Relaxed structures from a DFT study of randomly placed S atoms on Ir sites in Ir (Fm-3m); 5.8 per 100 lattice sites

They can include metastable forms, forms that only their symmetry keeps from distorting, and reference structures, such as a clean host or a free molecule. Many lattices were held, and may come from another functional. Learned potentials proposed many of the starting structures, and made any amorphous part.

A periodic cell (196 Ir and 12 S atoms), relaxed in PBEsol with the lattice free:
208
Lattice="3.8416 -9.6121 9.6052 3.8535 -7.6894 -11.5304 13.4595 5.7649 -0.0078" pbc="T T T"
Ir 5.759 -7.69 -9.61
Ir 7.727 -5.775 -9.63
Ir 11.551 -5.781 -9.599
Ir 9.693 -3.858 -9.619
Ir 13.472 -3.848 -9.578
Ir 17.303 -3.833 -9.608
Ir 15.41 -1.885 -9.585
S 7.416 -4.072 -8.052
Ir 5.765 -9.605 -7.668
Ir 9.592 -9.587 -7.697
Ir 3.866 -7.685 -7.677
Ir 11.549 -7.684 -7.685
Ir 7.694 -7.624 -7.675
Ir 13.481 -5.786 -7.666
Ir 17.308 -5.777 -7.692
Ir 5.809 -5.733 -7.682
Ir 9.631 -5.723 -7.663
Ir 11.562 -3.872 -7.699
Ir 15.383 -3.863 -7.716
Ir 13.445 -1.907 -7.706
Ir 15.378 0.017 -7.688
Ir 5.745 -11.561 -5.784
Ir 11.655 -9.718 -5.786
Ir 7.671 -9.645 -5.768
S 10.01 -8.166 -5.832
Ir 5.756 -7.667 -5.785
Ir 13.473 -7.695 -5.765
Ir 17.333 -7.668 -5.78
Ir 15.393 -5.763 -5.759
Ir 3.876 -5.73 -5.783
Ir 11.562 -5.72 -5.763
Ir 17.297 -3.858 -5.786
Ir 13.479 -3.847 -5.773
Ir 15.363 -1.962 -5.785
Ir 11.584 -1.948 -5.763
Ir 13.467 0.019 -5.755
Ir 9.592 -11.506 -5.727
Ir 7.729 -5.759 -5.743
Ir 9.651 -3.868 -5.729
Ir 5.756 -3.806 -5.726
Ir 7.675 -1.936 -5.697
S 15.643 -0.254 -4.241
S 6.134 -9.299 -4.075
Ir 15.392 -11.482 -3.891
Ir 17.324 -9.585 -3.854
Ir 11.518 -7.653 -3.875
Ir 19.221 -7.663 -3.859
Ir 7.712 -3.849 -3.861
Ir 11.557 -0.003 -3.856
Ir 9.609 -13.467 -3.848
Ir 7.685 -11.551 -3.821
Ir 11.511 -11.512 -3.84
Ir 9.592 -9.595 -3.85
Ir 13.473 -9.555 -3.834
Ir 3.842 -7.694 -3.801
Ir 15.405 -7.69 -3.825
Ir 7.692 -7.619 -3.809
Ir 13.473 -5.771 -3.84
Ir 17.312 -5.763 -3.838
Ir 5.758 -5.746 -3.831
Ir 9.628 -5.719 -3.831
Ir 15.407 -3.86 -3.85
Ir 3.827 -3.823 -3.823
Ir 11.555 -3.842 -3.835
Ir 5.755 -1.904 -3.831
Ir 9.645 -1.924 -3.848
Ir 13.448 -1.938 -3.826
Ir 7.71 0.022 -3.847
Ir 13.45 1.947 -3.838
Ir 15.443 -9.636 -1.952
Ir 7.687 -17.275 -1.917
Ir 9.606 -15.375 -1.927
Ir 11.543 -13.459 -1.933
Ir 15.382 -13.453 -1.936
Ir 7.677 -13.447 -1.938
S 17.352 -12.115 -1.885
Ir 5.764 -11.543 -1.912
Ir 9.585 -11.537 -1.886
Ir 13.523 -11.503 -1.921
Ir 7.694 -9.601 -1.924
Ir 11.518 -9.593 -1.922
Ir 19.227 -9.597 -1.927
Ir 5.743 -7.654 -1.883
Ir 9.613 -7.657 -1.938
Ir 13.456 -7.655 -1.941
Ir 17.324 -7.71 -1.929
Ir 3.868 -5.766 -1.867
Ir 11.54 -5.786 -1.934
Ir 7.704 -5.73 -1.909
Ir 15.427 -5.745 -1.933
Ir 5.756 -3.858 -1.906
Ir 17.293 -3.857 -1.911
Ir 1.934 -3.773 -1.905
Ir 9.631 -3.832 -1.913
Ir 13.449 -3.85 -1.909
Ir 15.358 -1.996 -1.893
Ir 3.813 -1.911 -1.909
S 7.133 -1.94 -1.899
Ir 11.525 -1.908 -1.93
Ir 5.765 0.04 -1.909
Ir 9.64 0.008 -1.926
Ir 13.401 0.007 -1.916
Ir 11.557 1.926 -1.935
Ir 13.455 3.842 -1.92
S 15.348 0.024 -0.664
S 11.651 -11.564 -0.56
Ir 7.667 -15.377 0.005
Ir 9.546 -13.438 -0.005
Ir 7.694 -11.514 0.002
Ir 15.382 -11.483 0.023
Ir 5.778 -9.624 -0.019
Ir 9.588 -9.571 0.029
Ir 13.531 -9.57 -0.007
Ir 17.314 -9.59 -0.006
Ir 3.874 -7.716 0.027
Ir 7.672 -7.683 -0.007
Ir 11.511 -7.697 0.018
Ir 19.209 -7.689 0.006
S 14.841 -7.619 -0.029
Ir 5.769 -5.755 0.04
Ir 17.326 -5.761 -0.005
Ir 9.619 -5.747 0.007
Ir 13.448 -5.741 0.011
Ir 15.39 -3.85 0.041
Ir 3.838 -3.824 0.042
Ir 7.722 -3.825 0.049
Ir 11.521 -3.837 -0.009
Ir 1.918 -1.913 0.034
Ir 5.77 -1.896 0.034
Ir 9.628 -1.918 -0.002
Ir 13.443 -1.943 0.021
Ir 3.826 -0.009 0.005
Ir 7.722 0.026 0.003
Ir 11.552 -0.002 0.024
Ir 5.753 1.904 -0.003
Ir 9.628 1.907 -0.005
Ir 13.477 1.923 0.023
Ir 11.558 3.85 -0.015
Ir 7.694 -13.441 1.93
Ir 5.761 -11.525 1.916
Ir 7.681 -9.599 1.929
Ir 11.493 -9.603 1.9
Ir 15.442 -9.617 1.91
Ir 5.767 -7.7 1.93
Ir 9.605 -7.683 1.923
Ir 13.476 -7.689 1.93
Ir 17.314 -7.678 1.923
Ir 3.838 -5.762 1.929
Ir 7.679 -5.755 1.921
Ir 11.524 -5.762 1.947
Ir 15.41 -5.741 1.942
Ir 1.923 -3.831 1.942
Ir 5.747 -3.819 1.898
Ir 9.635 -3.806 1.917
Ir 13.469 -3.844 1.915
Ir 17.311 -3.84 1.924
Ir 7.712 -1.885 1.897
Ir 11.548 -1.92 1.938
Ir 15.384 -1.909 1.927
Ir 9.638 0.022 1.888
Ir 13.469 0.002 1.92
Ir 11.555 1.915 1.908
Ir 9.568 -11.512 1.955
Ir 3.833 -1.906 1.955
Ir 5.759 0.014 1.95
S 13.088 -11.277 2.245
Ir 13.496 -9.625 3.826
Ir 3.838 -7.685 3.832
Ir 7.681 -7.701 3.841
Ir 11.534 -7.69 3.847
Ir 15.403 -7.692 3.827
Ir 9.617 -5.772 3.844
Ir 13.475 -5.772 3.838
Ir 17.304 -5.778 3.834
Ir 3.861 -3.829 3.841
Ir 11.526 -3.801 3.836
Ir 9.635 -1.85 3.804
Ir 13.452 -1.911 3.832
Ir 11.536 0.025 3.843
Ir 15.393 -0.004 3.798
Ir 5.765 -13.431 3.856
Ir 7.673 -11.523 3.852
Ir 5.752 -9.6 3.852
Ir 9.599 -9.603 3.85
Ir 5.748 -5.753 3.851
S 7.717 -4.374 3.899
Ir 15.379 -3.836 3.858
Ir 13.492 -7.727 5.743
Ir 11.592 -5.812 5.739
Ir 15.38 -1.916 5.747
Ir 5.763 -11.521 5.753
Ir 7.675 -9.6 5.763
Ir 5.741 -7.704 5.773
Ir 9.604 -7.692 5.78
Ir 3.829 -5.763 5.772
Ir 7.631 -5.796 5.79
Ir 15.378 -5.744 5.755
Ir 13.472 -3.819 5.757
Ir 17.313 -3.837 5.754
Ir 11.551 -1.872 5.751
S 9.991 -4.18 5.938
Ir 5.748 -9.61 7.693
Ir 3.832 -7.677 7.693
Ir 7.664 -7.696 7.69
Ir 11.567 -7.735 7.678
Ir 9.58 -5.764 7.67
Ir 13.462 -5.766 7.664
Ir 15.397 -3.805 7.661

A periodic cell (196 Ir and 12 S atoms), relaxed in PBEsol with the lattice free:
208
Lattice="3.847 -7.6932 -11.5174 -11.5469 3.8457 -7.6796 7.7015 11.5455 -3.8406" pbc="T T T"
Ir -1.901 3.87 -21.092
Ir 0.015 5.763 -21.11
Ir -1.899 1.886 -19.252
Ir -5.765 -1.907 -19.221
Ir -3.786 -0.047 -19.179
Ir 0.024 3.896 -19.219
Ir -1.877 5.824 -19.208
Ir 1.925 5.8 -19.219
Ir 0.02 7.708 -19.181
S -0.001 9.698 -17.852
S -1.955 3.286 -17.405
Ir -5.761 -3.84 -17.293
Ir -7.696 -1.915 -17.313
Ir -3.815 -1.918 -17.284
Ir -5.784 -0.024 -17.323
Ir -1.894 -0.003 -17.263
Ir 3.85 1.947 -17.3
Ir 0.011 1.955 -17.28
Ir 1.902 3.886 -17.281
Ir 5.782 3.899 -17.31
Ir -3.821 5.813 -17.252
Ir 0.009 5.812 -17.265
Ir 3.858 5.765 -17.273
Ir -3.846 1.877 -17.248
Ir -1.929 7.664 -17.245
Ir 1.979 7.673 -17.249
Ir -3.833 -3.857 -15.362
Ir -5.744 -1.931 -15.364
Ir -1.932 -1.925 -15.352
Ir 1.94 -1.914 -15.352
Ir -7.689 0.027 -15.376
Ir -3.856 -0.02 -15.352
Ir -0.004 0.02 -15.363
Ir -5.755 1.916 -15.353
Ir 1.907 1.937 -15.36
S 5.245 1.982 -15.354
Ir 3.846 3.899 -15.362
Ir 7.733 3.884 -15.366
Ir -5.755 5.786 -15.363
Ir -1.908 5.795 -15.358
Ir 5.795 5.768 -15.36
Ir 0.009 7.713 -15.354
Ir 1.948 9.609 -15.357
S 0.021 -3.299 -15.35
Ir 3.844 0.021 -15.342
Ir -1.915 1.937 -15.342
Ir -3.831 3.879 -15.331
Ir 0.025 3.893 -15.337
Ir 1.91 5.795 -15.345
Ir -3.843 7.715 -15.348
Ir 3.852 7.702 -15.338
Ir -1.931 9.615 -15.342
Ir 1.895 0.011 -13.452
Ir -3.813 1.925 -13.45
Ir 7.737 1.988 -13.472
Ir -1.929 3.868 -13.464
Ir 9.643 3.875 -13.454
Ir -5.729 7.695 -13.453
Ir 0.014 9.601 -13.463
Ir 0.011 -5.808 -13.428
Ir -1.947 -3.874 -13.422
Ir 1.96 -3.903 -13.419
S 5.749 -3.255 -13.425
Ir -3.855 -1.933 -13.431
Ir -0.008 -1.92 -13.412
Ir 3.797 -1.941 -13.442
Ir -5.713 -0.002 -13.407
Ir -1.913 0 -13.419
Ir 5.819 -0.019 -13.44
Ir -7.65 1.869 -13.429
Ir 0 1.938 -13.434
Ir 3.846 1.96 -13.438
Ir -5.764 3.859 -13.442
Ir 1.916 3.869 -13.423
Ir 5.802 3.884 -13.418
Ir -3.824 5.773 -13.442
Ir 0.001 5.785 -13.431
Ir 3.849 5.779 -13.433
Ir 7.677 5.79 -13.445
Ir -1.915 7.712 -13.434
Ir 1.937 7.706 -13.441
Ir 5.774 7.701 -13.436
Ir -3.879 9.591 -13.434
Ir 3.873 9.611 -13.423
Ir -1.948 11.542 -13.43
Ir -7.695 -0.05 -11.555
Ir -9.696 1.963 -11.564
Ir 5.82 2.014 -11.559
Ir 3.83 -7.673 -11.519
Ir 1.918 -5.75 -11.505
Ir -0.01 -3.86 -11.536
Ir 3.792 -3.826 -11.469
Ir 5.813 -1.983 -11.493
Ir -1.923 -1.923 -11.512
Ir 1.9 -1.941 -11.529
Ir -3.832 -0.002 -11.501
Ir -0.001 0.012 -11.508
S 7.08 0.102 -11.452
Ir -5.717 1.945 -11.541
Ir -1.92 1.935 -11.515
Ir 1.9 1.945 -11.533
Ir -7.644 3.882 -11.544
Ir -3.833 3.857 -11.52
Ir -0.011 3.874 -11.524
Ir 3.828 3.868 -11.524
Ir 7.743 3.856 -11.529
Ir -5.748 5.757 -11.527
Ir -1.918 5.78 -11.522
Ir 1.927 5.778 -11.501
Ir 5.785 5.784 -11.517
Ir 9.593 5.78 -11.515
Ir -3.84 7.699 -11.52
Ir 0.015 7.7 -11.521
Ir 3.848 7.699 -11.517
Ir 7.706 7.697 -11.534
Ir -5.725 9.619 -11.497
Ir -1.912 9.6 -11.517
Ir 1.928 9.609 -11.513
Ir -3.831 11.543 -11.526
Ir -0.002 11.554 -11.505
Ir -1.932 13.498 -11.498
S 3.517 0.274 -11.183
S -7.695 1.309 -9.658
Ir 1.908 -3.823 -9.598
Ir -0.007 -1.921 -9.595
Ir 3.865 -1.892 -9.604
Ir -5.752 -0.002 -9.6
Ir -1.927 0.003 -9.601
Ir -3.864 1.945 -9.599
Ir -0.012 1.93 -9.589
Ir 3.873 1.935 -9.584
Ir -9.53 3.779 -9.601
Ir -5.738 3.846 -9.587
Ir -1.918 3.848 -9.598
Ir 1.918 3.874 -9.584
Ir 5.776 3.868 -9.597
Ir -7.649 5.726 -9.599
Ir -3.832 5.768 -9.598
Ir -0.014 5.778 -9.609
Ir 3.881 5.769 -9.591
Ir 7.722 5.784 -9.588
Ir -5.766 7.655 -9.627
Ir -1.924 7.685 -9.605
Ir 1.932 7.699 -9.599
Ir 5.763 7.686 -9.602
Ir -7.635 9.566 -9.615
Ir -3.833 9.622 -9.596
Ir -0.008 9.607 -9.599
Ir 3.851 9.656 -9.59
Ir -1.903 11.542 -9.621
Ir 1.917 11.546 -9.606
Ir 0.008 13.48 -9.615
Ir 1.884 -0.009 -9.54
Ir 5.838 0.011 -9.52
Ir -1.933 -1.921 -7.687
Ir 1.887 -1.908 -7.665
Ir -3.853 -0.014 -7.684
Ir -0.033 0.013 -7.66
Ir 3.841 0.002 -7.665
Ir -5.744 1.946 -7.655
Ir -1.924 1.918 -7.686
Ir 1.902 1.931 -7.671
Ir -0.007 3.843 -7.697
Ir -7.675 3.85 -7.692
Ir 3.884 3.86 -7.672
Ir -5.757 5.766 -7.677
Ir -1.927 5.779 -7.682
Ir 1.916 5.761 -7.704
Ir 5.791 5.792 -7.687
Ir -3.824 7.688 -7.7
Ir -0.013 7.698 -7.686
Ir 7.693 7.707 -7.666
Ir 3.872 7.751 -7.726
Ir -1.933 9.632 -7.697
Ir 1.9 9.649 -7.708
Ir 5.794 9.657 -7.688
Ir -0.012 11.542 -7.686
Ir 3.847 11.568 -7.686
Ir 1.92 13.46 -7.691
Ir -3.837 3.823 -7.649
Ir -0.063 -1.943 -5.787
Ir -1.915 -0.003 -5.756
Ir -3.85 1.908 -5.76
Ir 3.912 1.992 -5.784
Ir -5.787 3.821 -5.766
Ir -1.932 3.821 -5.79
Ir -3.833 5.766 -5.781
Ir -0.034 5.766 -5.763
Ir -1.923 7.708 -5.773
Ir 1.891 7.677 -5.822
Ir 7.702 9.677 -5.764
Ir 5.741 11.547 -5.75
Ir 1.891 -3.815 -5.739
Ir -0.038 1.917 -5.749
Ir 1.897 3.772 -5.745
S 3.314 5.625 -5.728
Ir 5.823 7.724 -5.748
S 3.825 8.952 -5.663
S 2.331 -0.282 -5.565
Ir -0.098 3.808 -3.874
Ir 3.92 3.823 -3.872
Ir -0.059 0.061 -3.796
Ir -1.976 1.933 -3.845
Ir 1.935 1.969 -3.829
Ir 1.917 5.801 -3.83
Ir 5.812 9.652 -3.799
Ir 3.922 7.704 -3.736
S 0.567 1.699 -1.998

A periodic cell (196 Ir and 12 S atoms), relaxed in PBEsol with the lattice free:
208
Lattice="-0.003 11.5215 -7.6827 0.0102 -7.6863 -11.5318 -15.3932 0.0091 0.0076" pbc="T T T"
Ir -7.662 3.836 -19.203
Ir -3.863 3.82 -19.166
Ir -11.492 1.937 -17.314
Ir -7.684 1.917 -17.298
Ir -3.825 1.914 -17.289
Ir -15.369 1.956 -17.306
Ir -13.421 3.847 -17.256
Ir -9.576 3.81 -17.258
Ir -5.764 3.835 -17.275
Ir -1.942 3.805 -17.274
S -13.75 1.601 -15.625
Ir -13.431 -1.896 -15.35
Ir -7.652 0.023 -15.383
Ir -3.827 -0.019 -15.39
Ir -5.733 1.931 -15.382
Ir -1.892 1.907 -15.352
Ir -7.651 3.824 -15.373
Ir -3.832 3.816 -15.379
Ir -11.53 3.855 -15.355
Ir -0.016 3.86 -15.354
Ir -9.569 5.762 -15.388
Ir -1.954 5.764 -15.391
Ir -11.513 0.019 -15.341
Ir -0.001 -0.01 -15.345
Ir -9.626 1.897 -15.339
Ir -13.458 5.75 -15.34
S -5.987 6.118 -15.062
Ir -13.443 -3.822 -13.463
Ir -1.897 -3.829 -13.481
Ir -9.524 -3.746 -13.51
Ir -3.841 -1.91 -13.456
Ir -9.625 0.032 -13.455
Ir -5.722 -0.032 -13.477
Ir -1.915 -0.008 -13.453
Ir -7.629 1.88 -13.474
Ir -9.549 3.849 -13.493
Ir -1.923 3.84 -13.453
Ir -7.662 5.784 -13.45
Ir 0.002 5.766 -13.457
Ir -5.791 -3.828 -13.438
Ir -15.375 -1.925 -13.437
Ir -11.569 -1.909 -13.406
Ir -13.45 -0.009 -13.413
Ir -11.507 1.938 -13.442
Ir -3.827 1.911 -13.443
Ir -0.011 1.932 -13.421
Ir -5.739 3.822 -13.418
Ir -13.477 3.905 -13.438
Ir -3.812 5.736 -13.434
Ir -11.518 5.786 -13.447
Ir -13.454 7.685 -13.432
Ir -9.629 7.68 -13.42
S -8.19 -1.78 -13.302
S -11.856 3.564 -11.819
Ir -7.624 -0.045 -11.554
Ir -5.736 1.874 -11.57
Ir -13.438 -5.753 -11.532
Ir -5.772 -5.768 -11.479
S -1.298 -5.798 -11.534
S -10.155 -5.742 -11.518
Ir -7.662 -3.861 -11.502
Ir -3.836 -3.854 -11.519
Ir -15.367 -3.82 -11.509
Ir -11.532 -3.823 -11.516
Ir -13.462 -1.903 -11.492
Ir -9.627 -1.928 -11.477
Ir -5.732 -1.919 -11.512
Ir -1.928 -1.941 -11.514
Ir -11.553 0.008 -11.507
Ir -3.818 -0.023 -11.52
Ir -0.006 -0.016 -11.536
Ir -13.479 1.914 -11.508
Ir -9.564 1.871 -11.506
Ir -1.91 1.916 -11.515
Ir -15.379 3.859 -11.51
S -8.325 3.915 -11.46
Ir -3.823 3.865 -11.54
Ir -13.482 5.8 -11.494
Ir -9.623 5.825 -11.505
Ir -5.73 5.778 -11.541
Ir -1.902 5.766 -11.516
Ir -15.388 7.704 -11.524
Ir -11.552 7.69 -11.513
Ir -7.664 7.665 -11.515
Ir -3.82 7.686 -11.511
S -5.795 3.268 -9.699
Ir -15.375 -5.764 -9.58
Ir -11.525 -5.761 -9.57
Ir -7.691 -5.792 -9.634
Ir -3.834 -5.778 -9.614
Ir -13.459 -3.829 -9.588
Ir -9.591 -3.808 -9.58
Ir -5.725 -3.84 -9.623
Ir -1.934 -3.833 -9.585
Ir -15.373 -1.916 -9.6
Ir -11.572 -1.922 -9.585
Ir -7.662 -1.942 -9.596
Ir -3.809 -1.915 -9.602
Ir -13.464 0.012 -9.593
Ir -9.619 -0.021 -9.6
Ir -5.755 -0.015 -9.604
Ir -1.894 -0.01 -9.604
Ir -11.528 1.915 -9.578
Ir -7.692 1.897 -9.61
Ir -3.807 1.922 -9.612
Ir 0.005 1.916 -9.609
Ir -13.474 3.859 -9.584
Ir -1.926 3.859 -9.605
Ir -11.544 5.795 -9.581
Ir -7.668 5.801 -9.572
Ir -3.827 5.779 -9.595
Ir -0.005 5.777 -9.61
Ir -13.456 7.687 -9.603
Ir -9.622 7.696 -9.601
Ir -5.763 7.658 -9.6
Ir -1.881 7.711 -9.597
Ir -15.376 9.62 -9.59
Ir -11.54 9.611 -9.586
Ir -7.689 9.589 -9.616
Ir -3.812 9.594 -9.59
Ir -9.593 3.853 -9.527
Ir -15.375 -3.842 -7.677
Ir -11.527 -3.839 -7.687
Ir -7.697 -3.838 -7.727
Ir -3.809 -3.841 -7.696
Ir -5.719 -1.962 -7.707
Ir -13.465 -1.92 -7.668
Ir -9.637 -1.931 -7.685
Ir -1.902 -1.911 -7.685
Ir -15.381 0.003 -7.672
Ir -11.548 0.001 -7.659
Ir -7.689 0.007 -7.7
Ir -3.824 -0.004 -7.679
Ir -13.459 1.924 -7.687
Ir -9.63 1.917 -7.706
Ir -5.745 1.946 -7.691
Ir -1.906 1.915 -7.685
Ir -11.559 3.848 -7.693
Ir -15.377 3.852 -7.687
Ir -7.686 3.872 -7.677
Ir -3.806 3.864 -7.654
Ir -13.473 5.761 -7.712
Ir -9.611 5.779 -7.683
Ir -5.746 5.77 -7.684
Ir -1.915 5.769 -7.676
Ir -15.383 7.7 -7.68
Ir -11.534 7.701 -7.674
Ir -7.675 7.695 -7.676
Ir -3.841 7.696 -7.691
Ir -13.442 9.61 -7.676
Ir -9.59 9.634 -7.695
Ir -5.77 9.586 -7.689
Ir -1.91 9.591 -7.674
Ir -15.352 11.502 -7.671
Ir -1.912 -3.844 -5.773
Ir -15.373 -1.914 -5.758
Ir -11.521 -1.926 -5.756
Ir -3.843 -1.919 -5.755
S -7.712 -1.375 -5.836
Ir -13.445 0.007 -5.766
Ir -9.637 0.007 -5.755
Ir -5.755 -0.021 -5.777
Ir -1.893 -0.002 -5.753
Ir -15.38 1.931 -5.765
Ir -11.541 1.938 -5.76
Ir -7.673 1.918 -5.777
Ir -3.831 1.929 -5.775
Ir -9.587 3.814 -5.776
Ir -1.891 3.849 -5.791
Ir -13.469 3.855 -5.767
Ir -5.762 3.858 -5.804
Ir -15.374 5.769 -5.759
Ir -11.566 5.791 -5.787
Ir -3.829 5.767 -5.786
Ir -13.439 7.682 -5.775
Ir -9.602 7.704 -5.763
Ir -5.76 7.689 -5.755
Ir -1.918 7.671 -5.76
Ir -5.717 -3.816 -5.727
Ir -7.659 5.787 -5.746
S -9.841 5.52 -4.263
Ir -1.881 -1.947 -3.87
Ir -3.842 0.019 -3.881
Ir -13.468 1.922 -3.861
Ir -5.762 1.914 -3.902
Ir -1.876 1.928 -3.874
Ir -7.602 3.788 -3.875
Ir -0.001 3.842 -3.869
Ir -5.775 5.771 -3.879
Ir -1.915 5.773 -3.885
Ir -13.46 -1.901 -3.839
Ir -9.624 -1.94 -3.824
Ir -5.741 -1.936 -3.794
Ir -15.357 0.001 -3.842
Ir -11.535 0.023 -3.835
Ir -7.691 -0.019 -3.822
Ir -9.586 1.947 -3.804
Ir -11.533 3.847 -3.824
S -3.847 3.85 -3.286
Ir -13.468 0.001 -1.932
Ir -9.57 -0.005 -1.935
Ir -5.789 0.009 -1.911
S -2.522 0.081 -1.943
Ir -15.354 1.943 -1.941
Ir -11.525 1.942 -1.937
Ir -3.89 1.931 -1.9
Ir -7.662 1.959 -1.909
Ir -11.522 0.004 -0.004
